Computed values

Ca and Hf co-doped wurtzite AlN (12.5% and 12.5% of cation sites, respectively), zero stress, single Al₃₆Ca₆Hf₆N₄₈ SQS, homogeneous polarization switching via the nonpolar h-BN-like phase by DFT (r2SCAN) (remark: not checked against measurements) -> switching barrier 176.6 meV per formula unit, energy of the reversed state relative to the start, with the dopants left in place -9.4 meV per formula unit, spontaneous polarization (half the charge switched along c) 116.3 μC/cm²